The (110) surface of TiWCr2N2 [P4mm] (6.2 Å film) was studied in HSE12+SOC, where its WF equals 3.9 eV.
The (11-20) surface of SbSc₂Se [P-6m2] (5.9 Å film) was studied in r2SCAN+SOC, where its WF equals 3.9 eV.
The (11-20) surface of AlTiSiN [P63mc] (5.7 Å film) was studied in PBEsol (remark: doubtful: a label or description may not fit the structure that was computed), where its WF equals 3.8 eV.
Within HISS, the (010) surface of Ge₃NiPt₅ [Amm2] (11.5 Å film) is found to have a WF of 5.1 eV.
Within HSE06, the (110) surface of TiVCrMn [P4mm] (4.1 Å film) is found to have a WF of 4.2 eV.
A thin film exposing the (001) face of Fe₂Ni₆Pd (about 7 Å thick (on the ordered crystal's own axes)) was studied in r²SCAN, where its WF equals 4.3 eV.
Within r²SCAN, the (101) surface of BaGe₂Rh₂ [I4/mmm] (11.8 Å film) is found to have a WF of 4.1 eV.
A thin film exposing the (11-20) face of La₂SbSe (about 9 Å thick ({110} on the underlying cubic axes)) was studied in rMS-RPBEl, where its WF equals 2.9 eV.
Within r²SCAN, a thin film exposing the (110) face of In₂Pd₃Sb (about 12 Å thick (on the ordered crystal's own axes)) is found to have a WF of 4.5 eV.
A two-dimensional (2D) nanosheet of IrPt₂S₆ [C2/m] (2 layers) was studied in r2SCAN+D3(BJ), where its WF equals 6.2 eV.
Within HSE06, the (100) surface of Pd₅V [Cmmm] (3.8 Å film) (remark: doubtful) is found to have a WF of 4.5 eV.
The (100) surface of MgHf2Ni2 [P4/mbm] (10.8 Å film) was studied in r²SCAN, where its WF equals 3.8 eV.
The (110) surface of Nb₄RhTi₄ [I4/mmm] (13.6 Å film) was studied in HSE06, where its WF equals 4.9 eV.
The (11-20) surface of AuBiMg₂Pd₄ [R-3m] (4.5 Å film) was studied in HSE12s, where its WF equals 4.2 eV.
Within BEEF-vdW, the (100) surface of Ge₄LaSr [I-4m2] (11.2 Å film) is found to have a WF of 3.5 eV.
The (10-10) surface of Sc2Co3Ga [P63/mmc] (12.9 Å film) was studied in PBEsol, where its WF equals 3.5 eV.
Within SCAN, a two-dimensional (2D) nanosheet of MoNb₂S₆ is found to have a WF of 6.3 eV.
Within BEEF-vdW, the (001) surface of AuBaMg₂ [Cmcm] (4.2 Å film) is found to have a WF of 3.2 eV.
The (100) surface of CaRh2GaGe [I4mm] (8.3 Å film) was studied in r²SCAN, where its WF equals 4.1 eV.
Within HSE06, the (10-11) surface of In₂Mg₇ [P-31m] (8.1 Å film) is found to have a WF of 3.7 eV.
Within PBEsol+SOC, the (100) surface of AlFeNi₄ [C2/m] (3.8 Å film) is found to have a WF of 4.6 eV.
Within HSE06, the (100) surface of Ag₂Zr [I4/mmm] (5.3 Å film) is found to have a WF of 3.9 eV.
Within PBEsol, a sheet of ScGe2Sb3Te8 [Cm] (2 layers) (remark: doubtful) is found to have a WF of 4.5 eV.
Within r²SCAN, the (100) surface of ordered Hf₀.₄Zr₀.₆C [C2/m] (9.5 Å film) is found to have a WF of 3.5 eV.